Simulation summary

RPBE predicts that the N–vacancy complex (NSe–VSe) in 2H-tungsten diselenide (2H polytype, at the measured lattice, charge 0, C1 but nearly C3v symmetry) has a mean distance from N to 3 W neighbours (for the defect's N) of 1.958 Å.